Computed values

r²SCAN run on Cr3AlB4 [Pmmm], (111) surface finished: surface energy = 2.41 J m⁻²
r²SCAN run on TiNb2C3 [#164] finished: calculated bandgap energy = 0.00 eV
Meep, on r²SCAN with the gap of HSE06 run on cobalt(II) thiocyanate [#12] finished: extinction ratio of the wire grid at 248 nm = 9.6 dB, wire-grid transmittance T at λ = 248 nm = 70 %
Boltzmann equation in r²SCAN+rVV10 run on AgIn5Se8 [#111] finished: off-diagonal share of the lattice thermal conductivity at room temperature from r2SCAN Boltzmann transport = 6.27 %, maximum-to-minimum directional phonon thermal conductivity ratio at room temperature from vdW-corrected r²SCAN = 2.6, lattice thermal conductivity along the least conductive direction at room temperature (dispersion-corrected r2SCAN) = 0.90 W/m-K, mean fractional phonon linewidth ⟨Γ/ω⟩ at room temperature from vdW-corrected r²SCAN = 2.0 %, average lattice thermal conductivity at room temperature from the Boltzmann transport equation with r2SCAN = 1.86 W/m-K
PBEsol with the coupling to phonons run on NbSiAs [#129] finished: Sommerfeld coefficient = 1.51 mJ/(mol K²)
r²SCAN+rVV10 run on Nb2O2(Se2O5)(SeO3)2 [#7] finished: net magnetization = 0.00 Bohr magnetons per atom
r²SCAN run on HfZrN2 [#123] finished: shear modulus of elasticity = 162 GPa, E = 406 GPa
r²SCAN run on Ag8GeS6(011) [#33] finished: surface energy = 0.37 J m⁻²